Hf3Cu4Ge2 in P-62m, r2SCAN structure by LAK → areal ballistic conductance for transport normal to the (0001) plane 0.242 ×10¹⁵ S/m², areal ballistic conductance for transport normal to the (10-10) plane 0.259 ×10¹⁵ S/m², areal ballistic conductance for transport normal to the (11-20) plane 0.254 ×10¹⁵ S/m², areal ballistic conductance for transport normal to the (10-11) plane 0.270 ×10¹⁵ S/m²
hcp Na, r2SCAN structure by DFT-PBEsol → areal ballistic conductance for transport normal to the (0001) plane 0.525 ×10¹⁵ S/m², areal ballistic conductance for transport normal to the (10-10) plane 0.525 ×10¹⁵ S/m², areal ballistic conductance for transport normal to the (11-20) plane 0.525 ×10¹⁵ S/m², areal ballistic conductance for transport normal to the (10-11) plane 0.525 ×10¹⁵ S/m²
YCoC2 in Amm2, r2SCAN structure, axes a < b < c by DFT-r2SCAN → areal ballistic conductance for transport normal to the (001) plane 0.221 ×10¹⁵ S/m², areal ballistic conductance for transport normal to the (100) plane 0.317 ×10¹⁵ S/m², areal ballistic conductance for transport normal to the (010) plane 0.229 ×10¹⁵ S/m², areal ballistic conductance for transport normal to the (110) plane 0.290 ×10¹⁵ S/m², areal ballistic conductance for transport normal to the (101) plane 0.300 ×10¹⁵ S/m², areal ballistic conductance for transport normal to the (011) plane 0.254 ×10¹⁵ S/m²
Au2InGa2 in P63/mmc by TASK (remark: not checked against measurements) → areal ballistic conductance for transport normal to the (0001) plane 0.473 ×10¹⁵ S/m², areal ballistic conductance for transport normal to the (10-10) plane 0.673 ×10¹⁵ S/m², areal ballistic conductance for transport normal to the (11-20) plane 0.685 ×10¹⁵ S/m², areal ballistic conductance for transport normal to the (10-11) plane 0.661 ×10¹⁵ S/m², average Sharvin conductance per unit area over all plane orientations 0.605 ×10¹⁵ S/m²
La2IrIn8 in P4/mmm, r2SCAN structure by DFT-PBEsol → areal ballistic conductance for transport normal to the (001) plane 0.268 ×10¹⁵ S/m², areal ballistic conductance for transport normal to the (100) plane 0.466 ×10¹⁵ S/m², areal ballistic conductance for transport normal to the (110) plane 0.488 ×10¹⁵ S/m², areal ballistic conductance for transport normal to the (101) plane 0.454 ×10¹⁵ S/m², areal ballistic conductance for transport normal to the (111) plane 0.475 ×10¹⁵ S/m²
YNiGe2 in Cmcm, r2SCAN structure, axes a < c < b by DFT-PBEsol → areal ballistic conductance for transport normal to the (001) plane 0.556 ×10¹⁵ S/m², areal ballistic conductance for transport normal to the (100) plane 0.549 ×10¹⁵ S/m², areal ballistic conductance for transport normal to the (010) plane 0.381 ×10¹⁵ S/m², areal ballistic conductance for transport normal to the (110) plane 0.544 ×10¹⁵ S/m², areal ballistic conductance for transport normal to the (101) plane 0.543 ×10¹⁵ S/m², areal ballistic conductance for transport normal to the (011) plane 0.551 ×10¹⁵ S/m²
Nb3Si in I-4, r2SCAN structure by DFT-HSE06 → areal ballistic conductance for transport normal to the (001) plane 0.137 ×10¹⁵ S/m², areal ballistic conductance for transport normal to the (100) plane 0.207 ×10¹⁵ S/m², areal ballistic conductance for transport normal to the (110) plane 0.205 ×10¹⁵ S/m², areal ballistic conductance for transport normal to the (101) plane 0.156 ×10¹⁵ S/m², areal ballistic conductance for transport normal to the (111) plane 0.167 ×10¹⁵ S/m²
RhPb in P6/mmm, r2SCAN structure by LAK → areal ballistic conductance for transport normal to the (0001) plane 0.838 ×10¹⁵ S/m², areal ballistic conductance for transport normal to the (10-10) plane 0.243 ×10¹⁵ S/m², areal ballistic conductance for transport normal to the (11-20) plane 0.247 ×10¹⁵ S/m², areal ballistic conductance for transport normal to the (10-11) plane 0.638 ×10¹⁵ S/m²
Ti3B4 in Immm, r2SCAN structure, axes a < b < c by LAK → areal ballistic conductance for transport normal to the (111) plane 0.605 ×10¹⁵ S/m²
ScCuSi in P-62m, r2SCAN structure by DFT-r2SCAN → areal ballistic conductance for transport normal to the (0001) plane 0.227 ×10¹⁵ S/m², areal ballistic conductance for transport normal to the (10-10) plane 0.136 ×10¹⁵ S/m², areal ballistic conductance for transport normal to the (11-20) plane 0.132 ×10¹⁵ S/m², areal ballistic conductance for transport normal to the (10-11) plane 0.204 ×10¹⁵ S/m²
antiperovskite Ni3InN, r2SCAN structure by DFT-HSE06 → areal ballistic conductance for transport normal to the (001) plane 0.352 ×10¹⁵ S/m², areal ballistic conductance for transport normal to the (110) plane 0.362 ×10¹⁵ S/m², areal ballistic conductance for transport normal to the (111) plane 0.371 ×10¹⁵ S/m²
CsCl-type MgAu by LAK (remark: not checked against measurements) → areal ballistic conductance for transport normal to the (001) plane 0.822 ×10¹⁵ S/m², areal ballistic conductance for transport normal to the (110) plane 0.852 ×10¹⁵ S/m², areal ballistic conductance for transport normal to the (111) plane 0.897 ×10¹⁵ S/m², average Sharvin conductance per unit area over all plane orientations 0.854 ×10¹⁵ S/m²
eta2-CuAl in C2/m by TASK (remark: not checked against measurements) → areal ballistic conductance for transport normal to the (001) plane 0.613 ×10¹⁵ S/m², areal ballistic conductance for transport normal to the (100) plane 0.540 ×10¹⁵ S/m², areal ballistic conductance for transport normal to the (010) plane 0.617 ×10¹⁵ S/m², areal ballistic conductance for transport normal to the (110) plane 0.615 ×10¹⁵ S/m², areal ballistic conductance for transport normal to the (101) plane 0.578 ×10¹⁵ S/m², areal ballistic conductance for transport normal to the (011) plane 0.647 ×10¹⁵ S/m²
alpha-SrSi2, r2SCAN structure by DFT-PBEsol (remark: it has a gap, or nearly one, in some functional, so may be no metal) → areal ballistic conductance for transport normal to the (001) plane 0.0861 ×10¹⁵ S/m², areal ballistic conductance for transport normal to the (110) plane 0.0885 ×10¹⁵ S/m², areal ballistic conductance for transport normal to the (111) plane 0.0917 ×10¹⁵ S/m²
LaOs2B2 in Fddd, r2SCAN structure, axes a < b < c by LAK → areal ballistic conductance for transport normal to the (001) plane 0.310 ×10¹⁵ S/m², areal ballistic conductance for transport normal to the (100) plane 0.192 ×10¹⁵ S/m², areal ballistic conductance for transport normal to the (010) plane 0.339 ×10¹⁵ S/m², areal ballistic conductance for transport normal to the (110) plane 0.250 ×10¹⁵ S/m², areal ballistic conductance for transport normal to the (101) plane 0.257 ×10¹⁵ S/m², areal ballistic conductance for transport normal to the (011) plane 0.340 ×10¹⁵ S/m²
alpha-ZrSb2, r2SCAN structure, axes c < a < b by DFT-PBEsol → areal ballistic conductance for transport normal to the (111) plane 0.0983 ×10¹⁵ S/m²